First-principles data

CuBe2BS4 (Pc), temperature: 300, bands: hse06, carriers: holes, doping: 19 by phonons at Γ and the response to a field (r²SCAN) → static relative permittivity supplied to AMSET 7.8, ħω_po 74 meV
Be2GeO4 (P2_1/c), temperature: 300, bands: hse06, carriers: electrons, doping: 19 by phonons at Γ and the response to a field (r²SCAN) → static relative permittivity supplied to AMSET 6.6, ħω_po 88 meV
ZnIn2Te4 (I-4), temperature: 300, bands: hse06, carriers: electrons, doping: 19 by phonons at Γ and the response to a field (r²SCAN+rVV10) → static relative permittivity supplied to AMSET 11.7, ħω_po 20 meV
ZnAl2As4 (Pna2_1), temperature: 300, bands: hse06, carriers: holes, doping: 19 by phonons at Γ and the response to a field (r²SCAN) → static relative permittivity supplied to AMSET 11.8, ħω_po 32 meV
lithium hexachloroniobate (R-3), temperature: 900, bands: hse06, carriers: holes, doping: 19 by phonons at Γ and the response to a field (r²SCAN+rVV10) → static relative permittivity supplied to AMSET 14.9, ħω_po 37 meV
InTiTaO6 (P2_1/c) by phonons at Γ and the response to a field (r²SCAN) → static relative permittivity supplied to AMSET 24.5, ħω_po 71 meV
Mg2TeI2 (R-3m) by phonons at Γ and the response to a field (r²SCAN+rVV10) → static relative permittivity supplied to AMSET 10.6, ħω_po 32 meV
CuZn2AlS4 (I-42m), temperature: 300, bands: hse06, carriers: holes, doping: 19 by phonons at Γ and the response to a field (r²SCAN) → static relative permittivity supplied to AMSET 8.3, ħω_po 42 meV
beryllia (Pbca), temperature: 300, bands: hse06, carriers: holes, doping: 19 by phonons at Γ and the response to a field (r²SCAN) → static relative permittivity supplied to AMSET 6.8, ħω_po 134 meV
ordered Mg0.5Zn0.5O (I4_1/amd), temperature: 300, bands: hse06, carriers: holes, doping: 19 by phonons at Γ and the response to a field (r²SCAN) → static relative permittivity supplied to AMSET 15.4, ħω_po 72 meV
Cs2TlBiBr6 (P2_1/c), temperature: 300, bands: hse06, carriers: holes, doping: 19 by phonons at Γ and the response to a field (r²SCAN+rVV10) → static relative permittivity supplied to AMSET 11.6, ħω_po 16 meV
barium aluminum niobate (Fm-3m), temperature: 600, bands: hse06, carriers: electrons, doping: 21 by phonons at Γ and the response to a field (r²SCAN) → static relative permittivity supplied to AMSET 28.0, ħω_po 79 meV
CaAl2Se4 (R-3m), temperature: 300, bands: hse06, carriers: holes, doping: 19 by phonons at Γ and the response to a field (r²SCAN+rVV10) → static relative permittivity supplied to AMSET 8.5, ħω_po 31 meV
TlScSe2 (R-3m), temperature: 600, carriers: electrons, doping: 19 by phonons at Γ and the response to a field (r²SCAN+rVV10) → static relative permittivity supplied to AMSET 25.7, ħω_po 22 meV
SrAgSb (P63/mmc), temperature: 600, bands: hse06, carriers: electrons, doping: 19 by phonons at Γ and the response to a field (r²SCAN) → static relative permittivity supplied to AMSET 22.7, ħω_po 14 meV
TlNbCl6 (R-3), temperature: 300, bands: hse06, carriers: holes, doping: 19 by phonons at Γ and the response to a field (r²SCAN+rVV10) → static relative permittivity supplied to AMSET 23.1, ħω_po 12 meV
AgCd2InSe4 (Pmn2_1), temperature: 300, carriers: electrons, doping: 19 by phonons at Γ and the response to a field (r²SCAN+rVV10) → static relative permittivity supplied to AMSET 10.0, ħω_po 25 meV
rock-salt BaTe (Fm-3m), temperature: 300, bands: hse06, carriers: electrons, doping: 19 by phonons at Γ and the response to a field (r²SCAN+rVV10) → static relative permittivity supplied to AMSET 11.1, ħω_po 17 meV
sulvanite-type copper niobium sulfide, temperature: 300, bands: hse06, carriers: electrons, doping: 19 by phonons at Γ and the response to a field (r²SCAN) → static relative permittivity supplied to AMSET 6.4, ħω_po 51 meV
Ba2Mg2GeN4 (Ibam), temperature: 300, bands: hse06, carriers: electrons, doping: 19 by phonons at Γ and the response to a field (r²SCAN) → static relative permittivity supplied to AMSET 26.5, ħω_po 34 meV
β-gallium(III) nitride, temperature: 300, bands: hse06, carriers: electrons, doping: 19 by phonons at Γ and the response to a field (r²SCAN) → static relative permittivity supplied to AMSET 9.9, ħω_po 91 meV
LiSrP (P6_3/mmc), temperature: 600, bands: hse06, carriers: electrons, doping: 19 by phonons at Γ and the response to a field (r²SCAN) → static relative permittivity supplied to AMSET 19.7, ħω_po 34 meV
antiperovskite Sr3SbN, temperature: 300, bands: hse06, carriers: holes, doping: 19 by phonons at Γ and the response to a field (r²SCAN+rVV10) → static relative permittivity supplied to AMSET 27.4, ħω_po 31 meV
LiBiTe2 (R-3m), temperature: 300, carriers: holes, doping: 19 by phonons at Γ and the response to a field (r²SCAN+rVV10) → static relative permittivity supplied to AMSET 101.4, ħω_po 22 meV
ZnBe4Se5 (Imm2), temperature: 300, bands: hse06, carriers: holes, doping: 19 by phonons at Γ and the response to a field (r²SCAN) → static relative permittivity supplied to AMSET 8.0, ħω_po 51 meV
ordered inverse spinel magnesium orthostannate (P4_122), temperature: 300, bands: hse06, carriers: electrons, doping: 19 by phonons at Γ and the response to a field (r²SCAN) → static relative permittivity supplied to AMSET 8.0, ħω_po 78 meV
CuAlI4 (I-4), temperature: 300, bands: hse06, carriers: holes, doping: 19 by phonons at Γ and the response to a field (r²SCAN+rVV10) → static relative permittivity supplied to AMSET 5.4, ħω_po 22 meV
AgAl2AsSe2 (I-4m2), temperature: 300, carriers: holes, doping: 19 by phonons at Γ and the response to a field (r²SCAN+rVV10) → static relative permittivity supplied to AMSET 8.8, ħω_po 35 meV
wadeite-type potassium tetrasilicate, temperature: 300, bands: hse06, carriers: holes, doping: 19 by phonons at Γ and the response to a field (r²SCAN) → static relative permittivity supplied to AMSET 7.0, ħω_po 53 meV
K2TiWN4 (I-4), temperature: 300, bands: hse06, carriers: holes, doping: 19 by phonons at Γ and the response to a field (r²SCAN) → static relative permittivity supplied to AMSET 14.7, ħω_po 54 meV
ZrSe2S (P2_1/m), temperature: 300, bands: hse06, carriers: electrons, doping: 19 by phonons at Γ and the response to a field (r²SCAN+rVV10) → static relative permittivity supplied to AMSET 13.1, ħω_po 29 meV
LuAgCd2Se4 (P3m1), temperature: 300, bands: hse06, carriers: electrons, doping: 19 by phonons at Γ and the response to a field (r²SCAN+rVV10) → static relative permittivity supplied to AMSET 12.1, ħω_po 22 meV